Calculated properties

crystal  case  method  total net spin on carbon atoms [electrons]  total net spin on magnesium atoms [electrons]  total net spin on phosphorus atoms [electrons]  total net spin on silicon atoms [electrons]
4H-CSi  phosphorus-magnesium pair (P_Si–Mg_Si), polytype: 4H, charge: 0, electron spin: 1/2, sites: quasi-cubic Si + quasi-cubic Si, symmetry: ~C1  r2SCAN on HSE06 geometries  0.92  0.05  0.00  0.03